Computed values

At the PBEsol level, a (101) slab of Au2In (film thickness ~9 Å) shows a lattice parameter along the a axis of 5.510 Å, a b-axis lattice constant of 5.601 Å, an average nearest-neighbour interatomic distance of 2.780 Å and an out-of-plane distance between the outermost atoms of 7.237 Å.

According to PBEsol, GeNi3Pd3Si5 in P4mm has an electronic density of states near the Fermi level (within about 0.4 eV) of 0.306 states/eV per atom.

According to HSE06, NiPd in P3m1 (remark: doubtful: it includes the strain energy of another functional's geometry) has a formation enthalpy of -0.12 eV atom⁻¹.

At the LDA+U level, a (101)-oriented surface of Br4F2Rb2V in I4/mmm (film thickness 11.6 Å) shows a total magnetic moment per atom of 0.11 Bohr magnetons per atom.